[r²SCAN+rVV10 shifted to the HSE06 gap] AgBaSbSe3 (P21/m, monoclinic): static refractive index n(0) = 3.13, high-frequency dielectric constant = 9.83, index of refraction at 589 nm = 3.77, Δn(λ → ∞) = 0.206, birefringence value (Δn) at λ = 589 nm = 0.465, threshold energy for direct absorption of 1 per micrometer = 1.53 eV
[r²SCAN shifted to the HSE06 gap] TlPtS2O8 (C2/m, monoclinic): static refractive index n(0) = 1.85, high-frequency dielectric constant = 3.42, index of refraction at 589 nm = 1.91, Δn(λ → ∞) = 0.062, birefringence value (Δn) at λ = 589 nm = 0.049, Abbe coefficient = 14
[r²SCAN+rVV10 shifted to the HSE06 gap] PtKCs2O2 (Pnnm, orthorhombic): static refractive index n(0) = 2.13, high-frequency dielectric constant = 4.52, index of refraction at 589 nm = 2.01, Δn(λ → ∞) = 0.156, birefringence value (Δn) at λ = 589 nm = 0.074, threshold energy for direct absorption of 1 per micrometer = 1.46 eV
[r²SCAN+rVV10 shifted to the HSE06 gap] UH2Br2 (C2/m, monoclinic): static refractive index n(0) = 2.29, high-frequency dielectric constant = 5.26, index of refraction at 589 nm = 2.43, Δn(λ → ∞) = 0.180, birefringence value (Δn) at λ = 589 nm = 0.288, threshold energy for direct absorption of 1 per micrometer = 2.71 eV
[r²SCAN shifted to the HSE06 gap] ZnSnF4 (P-1): static refractive index n(0) = 1.77, high-frequency dielectric constant = 3.13, index of refraction at 589 nm = 1.81, Δn(λ → ∞) = 0.077, birefringence value (Δn) at λ = 589 nm = 0.097, Abbe coefficient = 26
[r²SCAN+rVV10 shifted to the HSE06 gap] CdSr3Br8 (C222, orthorhombic): static refractive index n(0) = 1.73, high-frequency dielectric constant = 2.99, index of refraction at 589 nm = 1.76, Δn(λ → ∞) = 0.015, birefringence value (Δn) at λ = 589 nm = 0.017, Abbe coefficient = 32
[r²SCAN+rVV10 shifted to the HSE06 gap] C32H36N2O4S2 (P-1, triclinic): static refractive index n(0) = 1.85, high-frequency dielectric constant = 3.43, index of refraction at 589 nm = 2.00, Δn(λ → ∞) = 0.526, birefringence value (Δn) at λ = 589 nm = 0.835, threshold energy for direct absorption of 1 per micrometer = 2.87 eV
[r²SCAN+rVV10 shifted to the HSE06 gap] InGdBa3S6 (R-3c, rhombohedral): static refractive index n(0) = 2.34, high-frequency dielectric constant = 5.47, index of refraction at 589 nm = 2.46, Δn(λ → ∞) = 0.083, birefringence value (Δn) at λ = 589 nm = 0.109, Abbe coefficient = 15
[r²SCAN shifted to the HSE06 gap] MnSe (Amm2, orthorhombic): static refractive index n(0) = 2.57, high-frequency dielectric constant = 6.60, index of refraction at 589 nm = 2.82, Δn(λ → ∞) = 0.085, birefringence value (Δn) at λ = 589 nm = 0.108, threshold energy for direct absorption of 1 per micrometer = 2.68 eV; vs measured: MnSe (Fm-3m): refractive index = 2.83 (extrapolated to infinite wavelength); MnSe (α, Fm-3m): electronic permittivity = 8 (between 0.1 and 1.0 eV, infrared reflectivity dispersion analysis)
[r²SCAN shifted to the HSE06 gap] Ta2Ti2Cu3O12 (C2/m, monoclinic): static refractive index n(0) = 2.29, high-frequency dielectric constant = 5.22, index of refraction at 589 nm = 2.38, Δn(λ → ∞) = 0.022, birefringence value (Δn) at λ = 589 nm = 0.028, Abbe coefficient = 18
[r²SCAN+U+rVV10 shifted to the HSE06 gap] FeBrCl2 (Imma, orthorhombic): static refractive index n(0) = 2.13, high-frequency dielectric constant = 4.55, index of refraction at 589 nm = 2.17, Δn(λ → ∞) = 0.374, birefringence value (Δn) at λ = 589 nm = 0.866, threshold energy for direct absorption of 1 per micrometer = 1.76 eV
[r²SCAN shifted to the HSE06 gap] Ag2BaSiF8 (P2/m, monoclinic): static refractive index n(0) = 1.53, high-frequency dielectric constant = 2.34, index of refraction at 589 nm = 1.54, Δn(λ → ∞) = 0.023, birefringence value (Δn) at λ = 589 nm = 0.024, Abbe coefficient = 72
[r²SCAN+rVV10 shifted to the HSE06 gap] CaSrTl2Cl6 (R3, rhombohedral): static refractive index n(0) = 1.80, high-frequency dielectric constant = 3.23, index of refraction at 589 nm = 1.83, Δn(λ → ∞) = 0.025, birefringence value (Δn) at λ = 589 nm = 0.027, Abbe coefficient = 30
[r²SCAN shifted to the HSE06 gap] Li6GeO4Br2 (F-43m, cubic): static refractive index n(0) = 1.70, high-frequency dielectric constant = 2.90, index of refraction at 589 nm = 1.73, Abbe coefficient = 44, threshold energy for direct absorption of 1 per micrometer = 5.79 eV, calculated absorption onset relative to the band gap = 0.01 eV
[r²SCAN shifted to the HSE06 gap] KBi3O4Br2 (Amm2): static refractive index n(0) = 2.18, high-frequency dielectric constant = 4.77, index of refraction at 589 nm = 2.27, Δn(λ → ∞) = 0.142, birefringence value (Δn) at λ = 589 nm = 0.163, Abbe coefficient = 19
[r²SCAN+rVV10 shifted to the HSE06 gap] AgHg2GaTe4 (I-42m): static refractive index n(0) = 3.33, high-frequency dielectric constant = 11.1, index of refraction at 589 nm = 3.96, Δn(λ → ∞) = 0.021, birefringence value (Δn) at λ = 589 nm = 0.033, threshold energy for direct absorption of 1 per micrometer = 0.67 eV
[r²SCAN shifted to the HSE06 gap] PaKRb2O4 (P2/m, monoclinic): static refractive index n(0) = 1.78, high-frequency dielectric constant = 3.18, index of refraction at 589 nm = 1.82, Δn(λ → ∞) = 0.114, birefringence value (Δn) at λ = 589 nm = 0.121, Abbe coefficient = 36
[r²SCAN shifted to the HSE06 gap] HgMgBaF6 (Imma, orthorhombic): static refractive index n(0) = 1.57, high-frequency dielectric constant = 2.48, index of refraction at 589 nm = 1.59, Δn(λ → ∞) = 0.015, birefringence value (Δn) at λ = 589 nm = 0.016, Abbe coefficient = 52
[r²SCAN shifted to the HSE06 gap] Ta3Ca2KO10 (P4/mmm, tetragonal): static refractive index n(0) = 1.93, high-frequency dielectric constant = 3.72, index of refraction at 589 nm = 1.97, Δn(λ → ∞) = 0.054, birefringence value (Δn) at λ = 589 nm = 0.054, Abbe coefficient = 34
[r²SCAN+rVV10 shifted to the HSE06 gap] C7H11N3O (P21/m): static refractive index n(0) = 1.64, high-frequency dielectric constant = 2.71, index of refraction at 589 nm = 1.67, Δn(λ → ∞) = 0.295, birefringence value (Δn) at λ = 589 nm = 0.314, Abbe coefficient = 44
[r²SCAN shifted to the HSE06 gap] Hf2ON2 (P1): static refractive index n(0) = 2.47, high-frequency dielectric constant = 6.12, index of refraction at 589 nm = 2.57, Δn(λ → ∞) = 0.022, birefringence value (Δn) at λ = 589 nm = 0.025, Abbe coefficient = 21
[r²SCAN shifted to the HSE06 gap] Ra2YBiO6 (Fm-3m): static refractive index n(0) = 2.04, high-frequency dielectric constant = 4.15, index of refraction at 589 nm = 2.09, Abbe coefficient = 26, threshold energy for direct absorption of 1 per micrometer = 3.95 eV, calculated absorption onset relative to the band gap = 0.38 eV
[r²SCAN+U shifted to the HSE06 gap] AlMnF5 (Immm, orthorhombic): static refractive index n(0) = 1.41, high-frequency dielectric constant = 2.00, index of refraction at 589 nm = 1.42, Δn(λ → ∞) = 0.013, birefringence value (Δn) at λ = 589 nm = 0.013, Abbe coefficient = 100
[r²SCAN+rVV10 shifted to the HSE06 gap] Sc2NaRbCl8 (R-3, rhombohedral): static refractive index n(0) = 1.68, high-frequency dielectric constant = 2.83, index of refraction at 589 nm = 1.71, Δn(λ → ∞) = 0.003, birefringence value (Δn) at λ = 589 nm = 0.003, Abbe coefficient = 36